Calculated properties

Y4N2Te2S (space group C2/m) | G0W0 with spin-orbit coupling | theoretical band gap 2.02 eV
Fe2WO6 (space group P4_2/mnm) | HSE | theoretical band gap 3.23 eV
K2PtC2 (space group P-3m1) | G0W0 with spin-orbit coupling | theoretical band gap 1.70 eV
NaCuS2 (space group Pnnm) | DD-r2SCANH with spin-orbit coupling | theoretical band gap 1.46 eV
GeSiO4 (space group I-4) | DD-r2SCANH with spin-orbit coupling | theoretical band gap 9.54 eV
LiMg3(PO4)(P2O7) (space group Pnma) | HSE | theoretical band gap 7.47 eV
Rb2SiAs2 (space group Ibam) | HSE | theoretical band gap 1.70 eV
Ti3AgN (space group Pm-3m) | r²SCAN | theoretical band gap 0.00 eV
Ba2GaN (space group Pnma) | HSE | theoretical band gap 0.00 eV
Ba5Sc6O14 (space group Cmc2_1) | HSE | theoretical band gap 5.06 eV
K5BrCl4 (space group R-3m) | r²SCAN | theoretical band gap 5.23 eV
CsHoS2 (space group R-3m) | HSE (remark: 4f levels left out) | theoretical band gap 3.00 eV
Mg15CdZn8Se16S8 (space group P1) | r2SCANh | theoretical band gap 3.59 eV
BaBi2O6 (space group P-31m) | HSE | theoretical band gap 2.82 eV [expt.: optical gap = 1.93 eV (diffuse reflectance)]
LiAlZrO4 (space group Imma) | HSE | theoretical band gap 5.48 eV
AlS (aluminum monosulfide) (space group P6_3/mmc) | HSE | theoretical band gap 2.32 eV
CdBeSi2N4 (space group I-4) | TASK | theoretical band gap 4.23 eV
Ca2MnN3 (space group Cmce) | HSE | theoretical band gap 1.76 eV
Pb7In16TiO40 (space group Fmm2) | HSE | theoretical band gap 1.83 eV
Bi3InO6 (space group R-3) | r2SCANh | theoretical band gap 3.41 eV
InGa7As8 (space group F-43m) | r²SCAN | theoretical band gap 0.68 eV
HeCa3Al2O6 (space group I4/mmm) | HSE | theoretical band gap 5.32 eV
Y15RuO16(O2)8 (space group Cm) | HSE | theoretical band gap 2.88 eV
BeNi7Sn8(BO3)16 (space group R-3) | r2SCAN+U | theoretical band gap 4.07 eV
C2N2SeS2 (space group Pnma) | HSE | theoretical band gap 3.15 eV
CsNbB2O6 (space group Pmn2_1) | DD-r2SCANH with spin-orbit coupling | theoretical band gap 6.51 eV
Bi2O2S (bismuth oxysulfide) (space group Pnnm) | HSE | theoretical band gap 1.58 eV
LaNdZr2O7 (space group Imma) | r²SCAN (remark: 4f levels left out) | theoretical band gap 4.31 eV
B1 barium monoxide | HSE06 with spin-orbit coupling | theoretical band gap 3.28 eV [expt.: band gap = 4.0 eV (rocksalt)]
BaCuBr3 (space group Pnma) | HSE | theoretical band gap 3.50 eV
SrCaGe (space group Pnma) | G0W0 with spin-orbit coupling | theoretical band gap 1.00 eV
Y36Ir12CO12 (space group Pmm2), no spin | r²SCAN | theoretical band gap 0.00 eV